Relaxed structures from a DFT study of the etch step *AsH + HF(g) → F (on 1 In) + *AsH-H (HF splitting its H-F bond; once the site has reacted with 1 HF) on bare InAs(110)

They can include metastable forms, forms that only their symmetry keeps from distorting, and reference structures, such as a clean host or a free molecule. Many lattices were held, and may come from another functional. Learned potentials proposed many of the starting structures, and made any amorphous part.

A slab (30 As, 2 F, 2 H and 30 In atoms), relaxed in r2SCAN+rVV10 with the first 24 atoms held:
64
Lattice="12.9027 0 0 0 12.1648 0 0 0 25" pbc="T T F"
As 2.15 1.718 6.001
As 6.451 1.719 6
As 10.752 1.718 6.001
As 2.151 7.801 6
As 6.451 7.801 6
As 10.752 7.801 6
In 0 0.429 6.724
In 4.301 0.43 6.723
In 8.601 0.43 6.723
In 0 6.512 6.723
In 4.301 6.512 6.723
In 8.602 6.512 6.723
In 2.15 3.001 8.326
In 6.451 3 8.326
In 10.753 3.001 8.326
In 2.151 9.083 8.326
In 6.451 9.083 8.326
In 10.752 9.083 8.326
As 0 4.536 8.421
As 4.301 4.535 8.42
As 8.602 4.535 8.42
As 0 10.617 8.421
As 4.301 10.618 8.421
As 8.602 10.618 8.421
As 2.134 1.538 10.549
As 6.448 1.5 10.534
As 2.143 7.611 10.548
As 10.747 1.551 10.576
In 4.328 6.108 10.551
In 8.603 6.061 10.591
In 12.88 6.084 10.554
As 10.742 7.634 10.561
As 6.469 7.668 10.597
In 8.618 12.143 10.572
In 4.271 12.152 10.587
In 12.881 12.15 10.568
In 2.174 3.046 12.726
In 6.461 2.995 12.703
As -0.001 4.541 12.682
As 4.34 4.544 12.673
As 8.64 4.486 12.74
As 4.264 10.602 12.732
As 8.622 10.597 12.719
As 0.007 10.662 12.715
In 2.107 9.046 12.788
In 10.791 9.082 12.798
In 10.807 2.946 12.856
In 6.45 9.081 12.885
In 8.829 0.372 14.435
In 0.017 6.49 14.409
In 4.298 6.489 14.407
In 8.622 6.497 14.409
In 0.15 0.34 14.611
In 3.408 12.117 14.656
As 6.45 1.378 14.843
As 2.089 2.07 15.137
As 2.16 7.781 15.133
As 10.771 7.792 15.124
As 10.869 1.693 15.23
As 6.46 7.752 15.173
F 1.697 11.086 15.491
H 6.866 2.459 15.826
H 5.502 12.055 16.115
F 4.792 11.459 16.423

A slab (30 As, 2 F, 2 H and 30 In atoms), relaxed in r2SCAN+rVV10 with the first 24 atoms held:
64
Lattice="12.9027 0 0 0 12.1648 0 0 0 25" pbc="T T F"
As 2.15 1.718 6.001
As 6.451 1.719 6
As 10.752 1.718 6.001
As 2.151 7.801 6
As 6.451 7.801 6
As 10.752 7.801 6
In 0 0.429 6.724
In 4.301 0.43 6.723
In 8.601 0.43 6.723
In 0 6.512 6.723
In 4.301 6.512 6.723
In 8.602 6.512 6.723
In 2.15 3.001 8.326
In 6.451 3 8.326
In 10.753 3.001 8.326
In 2.151 9.083 8.326
In 6.451 9.083 8.326
In 10.752 9.083 8.326
As 0 4.536 8.421
As 4.301 4.535 8.42
As 8.602 4.535 8.42
As 0 10.617 8.421
As 4.301 10.618 8.421
As 8.602 10.618 8.421
As 2.127 1.528 10.534
As 6.43 1.488 10.537
In 4.325 6.131 10.534
As 2.136 7.615 10.544
As 10.748 1.546 10.579
In 8.617 6.077 10.58
In 12.893 6.065 10.564
As 10.763 7.629 10.555
As 6.478 7.673 10.602
In 4.249 12.127 10.607
In 8.615 12.15 10.575
In 12.879 12.137 10.575
In 6.429 3.139 12.582
In 2.18 2.979 12.739
As 0.022 4.521 12.694
As 8.67 4.504 12.73
As 4.277 4.588 12.664
As 8.603 10.548 12.694
As 0.007 10.663 12.727
In 2.111 9.05 12.782
In 10.805 9.065 12.795
As 4.239 10.629 12.77
In 10.827 2.935 12.861
In 6.38 9.081 12.901
In 9.05 0.23 14.424
In 0.017 6.481 14.413
In 4.284 6.505 14.431
In 8.608 6.514 14.407
In 0.238 0.336 14.625
As 6.845 1.642 14.795
In 3.457 11.97 14.9
As 2.188 2.024 15.138
As 2.143 7.793 15.138
As 10.769 7.788 15.124
As 10.955 1.683 15.247
As 6.452 7.755 15.191
H 5.848 0.766 15.547
F 1.624 11.044 15.598
H 7.206 2.618 15.883
F 4.886 11.571 16.258

A slab (30 As, 2 F, 2 H and 30 In atoms), relaxed in r2SCAN+rVV10 with the first 24 atoms held:
64
Lattice="12.9027 0 0 0 12.1648 0 0 0 25" pbc="T T F"
As 2.15 1.718 6.001
As 6.451 1.719 6
As 10.752 1.718 6.001
As 2.151 7.801 6
As 6.451 7.801 6
As 10.752 7.801 6
In 0 0.429 6.724
In 4.301 0.43 6.723
In 8.601 0.43 6.723
In 0 6.512 6.723
In 4.301 6.512 6.723
In 8.602 6.512 6.723
In 2.15 3.001 8.326
In 6.451 3 8.326
In 10.753 3.001 8.326
In 2.151 9.083 8.326
In 6.451 9.083 8.326
In 10.752 9.083 8.326
As 0 4.536 8.421
As 4.301 4.535 8.42
As 8.602 4.535 8.42
As 0 10.617 8.421
As 4.301 10.618 8.421
As 8.602 10.618 8.421
As 6.452 1.526 10.52
In 4.263 6.108 10.548
In 8.636 6.108 10.548
As 2.145 1.546 10.577
As 10.758 1.546 10.577
In -0.001 6.018 10.604
As 2.109 7.63 10.558
As 6.45 7.615 10.562
As 10.791 7.63 10.558
In 0 12.148 10.582
In 4.282 12.158 10.575
In 8.62 12.157 10.575
In 6.452 3.231 12.53
As 4.228 4.584 12.702
As 8.676 4.582 12.701
As 0.002 10.618 12.736
As 4.306 10.588 12.684
As 8.6 10.589 12.685
As 0.001 4.463 12.763
In 2.149 9.069 12.797
In 6.454 9.055 12.808
In 10.759 9.069 12.797
In 2.166 2.915 12.868
In 10.74 2.915 12.869
In 0.001 6.489 14.41
In 4.3 6.544 14.427
In 8.606 6.543 14.424
In 0.001 0.378 14.504
As 6.447 1.578 14.539
In 4.228 0.14 14.643
In 8.672 0.147 14.64
As 2.133 7.807 15.138
As 10.772 7.808 15.138
As 2.171 1.651 15.225
As 10.733 1.653 15.227
As 6.454 7.812 15.16
H 6.449 2.431 15.786
F 5.301 11.134 16.167
H 6.453 11.128 16.171
F 7.601 11.14 16.169

A slab (30 As, 2 F, 2 H and 30 In atoms), relaxed in r2SCAN+rVV10 with the first 24 atoms held:
64
Lattice="12.9027 0 0 0 12.1648 0 0 0 25" pbc="T T F"
As 2.15 1.718 6.001
As 6.451 1.719 6
As 10.752 1.718 6.001
As 2.151 7.801 6
As 6.451 7.801 6
As 10.752 7.801 6
In 0 0.429 6.724
In 4.301 0.43 6.723
In 8.601 0.43 6.723
In 0 6.512 6.723
In 4.301 6.512 6.723
In 8.602 6.512 6.723
In 2.15 3.001 8.326
In 6.451 3 8.326
In 10.753 3.001 8.326
In 2.151 9.083 8.326
In 6.451 9.083 8.326
In 10.752 9.083 8.326
As 0 4.536 8.421
As 4.301 4.535 8.42
As 8.602 4.535 8.42
As 0 10.617 8.421
As 4.301 10.618 8.421
As 8.602 10.618 8.421
As 6.453 1.521 10.539
In 4.311 6.105 10.546
In 4.277 0.004 10.57
As 2.133 1.547 10.553
As 10.744 1.564 10.586
In 8.613 6.036 10.605
In 12.888 6.07 10.564
As 2.137 7.615 10.558
As 6.476 7.63 10.561
As 10.745 7.621 10.563
In 8.617 12.157 10.566
In 12.88 12.158 10.571
In 6.46 2.982 12.742
As -0.001 4.52 12.699
As 4.342 4.542 12.667
As 4.245 10.607 12.684
As 8.61 10.594 12.698
As 0.002 10.664 12.717
In 2.188 3.027 12.754
As 8.626 4.504 12.795
In 2.098 9.068 12.796
In 6.419 9.103 12.774
In 10.784 9.092 12.785
In 10.799 2.931 12.892
In 4.226 6.489 14.38
In 12.895 6.481 14.41
In 8.609 6.557 14.428
In 8.825 0.334 14.459
In 0.282 0.303 14.631
In 3.707 -0.001 14.708
As 6.353 1.224 14.757
As 2.12 7.792 15.141
As 6.382 7.798 15.09
As 10.765 7.827 15.133
As 10.905 1.629 15.233
As 2.185 2.043 15.167
F 1.889 11.091 15.418
H 6.521 2.236 15.877
H 5.318 9.767 15.911
F 4.804 10.518 16.212

A slab (30 As, 2 F, 2 H and 30 In atoms), relaxed in r2SCAN+rVV10 with the first 24 atoms held:
64
Lattice="12.9027 0 0 0 12.1648 0 0 0 25" pbc="T T F"
As 2.15 1.718 6.001
As 6.451 1.719 6
As 10.752 1.718 6.001
As 2.151 7.801 6
As 6.451 7.801 6
As 10.752 7.801 6
In 0 0.429 6.724
In 4.301 0.43 6.723
In 8.601 0.43 6.723
In 0 6.512 6.723
In 4.301 6.512 6.723
In 8.602 6.512 6.723
In 2.15 3.001 8.326
In 6.451 3 8.326
In 10.753 3.001 8.326
In 2.151 9.083 8.326
In 6.451 9.083 8.326
In 10.752 9.083 8.326
As 0 4.536 8.421
As 4.301 4.535 8.42
As 8.602 4.535 8.42
As 0 10.617 8.421
As 4.301 10.618 8.421
As 8.602 10.618 8.421
As 6.438 1.47 10.483
In 8.65 6.136 10.534
As 2.127 1.544 10.561
As 10.752 1.538 10.564
In 0.009 6.05 10.586
In 4.286 6.06 10.592
As 2.143 7.626 10.578
As 6.446 7.617 10.561
As 10.798 7.665 10.573
In 4.24 12.141 10.586
In 8.629 12.141 10.575
In 12.894 12.133 10.595
In 6.548 3.207 12.415
As 0.022 4.467 12.708
As 8.701 4.62 12.693
As 4.287 10.639 12.72
As 8.574 10.618 12.709
In 2.179 2.911 12.839
In 10.757 2.951 12.818
As 4.308 4.506 12.775
In 2.164 9.071 12.832
In 6.415 9.082 12.788
In 10.756 9.111 12.826
As 0.01 10.644 12.779
F 7.136 1.79 13.905
In 0.007 6.463 14.379
In 4.281 6.54 14.443
In 8.593 6.578 14.418
In 12.863 0.446 14.522
In 8.588 0.277 14.588
In 3.857 11.97 14.951
As 6.436 7.837 15.142
As 10.779 7.793 15.131
As 10.671 1.74 15.186
As 2.122 1.752 15.209
As 2.111 7.784 15.161
F 3.248 10.481 16.148
As 6.366 12.128 16.075
H 6.414 1.169 16.981
H 6.443 11.081 17.154
